Within HSE12s, intermetallic SrHfPt [P4/nmm] is found to have a calculated electronic band gap of 0.0 eV.
Zn2Sn2AsBiSb2 [C2] was studied in PBEsol, where its calculated electronic band gap equals 0.0 eV.
Within HSE06, ordered GeS₀.₂Se₀.₄Te₀.₄ [R3m] is found to have a calculated electronic band gap of 0.4 eV.
cesium gold iodide (Cs₃Au₂I) [Immm] (keeping the Cs₃Au₂Br lattice) was studied in DD-r²SCANH, where its calculated electronic band gap equals 4.2 eV.
ScSnIO₆ [P312] ((0001)-plane biaxial strain: +2.4%) was studied in HSE06, where its calculated electronic band gap equals 2.1 eV.
Within HSE06, Sc2InAlGa2N6 [Pm] is found to have a calculated electronic band gap of 2.4 eV.
titanium niobium silicide (TiNbSi₂) [Immm] was studied in r2SCAN, where its calculated electronic band gap equals 0.0 eV.
lanthanum yttrium vanadium oxide (LaYV₂O₈) [I4̄m2] was studied in PBEsol+U, where its calculated electronic band gap equals 3.1 eV.